Computed values

With hybrid DFT (HSE06), we obtain for a neutral vacancy on the Ge sublattice (10-fold site) in Ti$_{5}$Ge$_{3}$ (Fmmm) (titanium-rich, 32 atoms/cell) (remark: doubtful: it includes the strain energy of another functional's geometry) a defect formation energy of 2.98 eV.

With DFT (PBEsol), we obtain for a neutral vacancy on the O sublattice (4-fold site) in SrAuO$_{2}$ (C2/m) (24 atoms per supercell, pure elements as reference) a defect formation energy of 1.96 eV.

With PET-OMat-S (machine-learned potential), we obtain for a neutral vacancy on the Si sublattice in ordered Sn$_{0.5}$Ge$_{0.25}$Si$_{0.25}$ (P$\bar{3}$m1) (32 atoms per supercell, pure elements as reference) a defect formation energy of -0.23 eV.

Calculations on neutral Si on the Ge site in ordered Sn$_{0.25}$Ge$_{0.125}$Si$_{0.625}$ (Cmm2) (32 atoms per supercell, pure elements as reference) with DFT (LDA) (remark: doubtful: it includes the strain energy of another functional's geometry) yield a defect formation energy of 0.12 eV.

Calculations on a neutral vacancy on the Mg sublattice in MgYHgTl (F$\bar{4}$3m) (32 atoms per supercell, pure elements as reference) with DFT (r2SCAN) yield a defect formation energy of 1.04 eV.

Calculations on neutral Au on the Ca site in Ca$_{2}$AuGa (P4/mmm) (32 atoms per supercell, pure elements as reference) with SCAN+rVV10 (remark: doubtful: it includes the strain energy of another functional's geometry) yield a defect formation energy of 0.71 eV.

Calculations on a neutral vacancy on the B sublattice (site 1 of 3) in Sr$_{2}$H$_{3}$B$_{5}$O$_{11}$ (C2) (42 atoms per supercell, pure elements as reference) with MACE-MPA-0 (machine-learned potential) yield a defect formation energy of 10.65 eV.

With hybrid DFT (HSE06), we obtain for a neutral Mg vacancy (site 5 of 5) in Mg15Si (P-6m2) (48-atom cell, Si-rich) (remark: doubtful: it includes the strain energy of another functional's geometry) a defect formation energy of 0.73 eV.

With PET-OMat-S+D3(BJ) (machine-learned potential), we obtain for a neutral vacancy on the I sublattice (site 1 of 2) in β-BiI (bismuth-rich, 24 atoms/cell) a defect formation energy of 1.03 eV.

Calculations on neutral Pd on the Ag site in PdAg$_{2}$F$_{6}$ (P$\bar{3}$1m) (27 atoms per supercell, pure elements as reference) with SevenNet-0 (machine-learned potential) yield a defect formation energy of 0.76 eV.

Calculations on a neutral N vacancy (site 3 of 3) in B5N3P2 (R3m) (40-atom cell, from the pure elements) with DFT (LDA) (remark: doubtful: it includes the strain energy of another functional's geometry) yield a defect formation energy of 3.96 eV.

Calculations on neutral Mn on the Pt site (5-fold site) in Ba$_{2}$MnPt$_{3}$Sn$_{4}$ (P$\bar{4}$m2) (30 atoms per supercell, pure elements as reference) with BEEF-vdW (remark: doubtful: it includes the strain energy of another functional's geometry) yield a defect formation energy of 1.83 eV.

Calculations on neutral Ag on the Au site (5-fold site) in La$_{2}$Au$_{3}$AgSi$_{4}$ (P$\bar{4}$m2) (30 atoms per supercell, pure elements as reference) with r²SCAN+rVV10 yield a defect formation energy of 0.98 eV.

Calculations on a neutral vacancy on the O sublattice (next to 1 Mo) in Sr$_{4}$MoAlO$_{8}$ (Cmmm) (28 atoms per supercell, pure elements as reference) with DFT (r2SCAN) yield a defect formation energy of 5.79 eV.

With DFT (r2SCAN), we obtain for a neutral vacancy on the Pt sublattice (site 3 of 3) in SrPt$_{3}$ (R$\bar{3}$m) (platinum-rich, 36 atoms/cell) a defect formation energy of 1.92 eV.

Calculations on neutral Sc on the Bi site in Sc$_{2}$Cu$_{2}$Bi (P4/mbm) (30 atoms per supercell, pure elements as reference) with hybrid DFT (HSE06) (remark: doubtful: it includes the strain energy of another functional's geometry) yield a defect formation energy of 1.18 eV.

Calculations on a neutral vacancy on the Nb sublattice in ScNb$_{2}$Si$_{2}$ (P4/mbm) (30 atoms per supercell, pure elements as reference) with DFT (LDA) (remark: doubtful: it includes the strain energy of another functional's geometry) yield a defect formation energy of 3.69 eV.

Calculations on a neutral native Hf interstitial in Ca$_{2}$HfPt$_{4}$Ga$_{3}$ (P$\bar{4}$m2) (30 atoms per supercell, pure elements as reference) with PET-OMat-S (machine-learned potential) yield a defect formation energy of 2.41 eV.

With BLYP, we obtain for a neutral B interstitial in WRh$_{7}$ (Fm$\bar{3}$m) (rhodium-rich, 32 atoms/cell) (remark: doubtful: it includes the strain energy of another functional's geometry) a defect formation energy of 1.07 eV.

Calculations on a neutral vacancy on the Hg sublattice (site 3 of 3) in Hg$_{3}$Zn$_{5}$S$_{7}$Se (P3m1) (48 atoms per supercell, pure elements as reference) with DFT (PBEsol) yield a defect formation energy of 2.01 eV.

With r²SCAN+SOC, we obtain for a neutral vacancy on the In sublattice (site 3 of 3) in In$_{5}$S$_{7}$ (C2/m) (sulfur-rich, 36 atoms/cell) (remark: doubtful: it includes the strain energy of another functional's geometry) a defect formation energy of -1.13 eV.

Calculations on a neutral C interstitial in YTa$_{2}$N$_{4}$ (Cmcm) (42 atoms per supercell, pure elements as reference) with r²SCAN-L (remark: doubtful: it includes the strain energy of another functional's geometry) yield a defect formation energy of 2.72 eV.

Calculations on a neutral Al vacancy in Ag2AlTe3 (Cc) (36-atom cell, from the pure elements) with AM05 (remark: doubtful: it includes the strain energy of another functional's geometry) yield a defect formation energy of 2.08 eV.

With DFT (LDA), we obtain for neutral Cu on the Al site in AgCuAl$_{6}$ (Fm$\bar{3}$m) (32 atoms per supercell, pure elements as reference) (remark: doubtful: it includes the strain energy of another functional's geometry) a defect formation energy of -0.26 eV.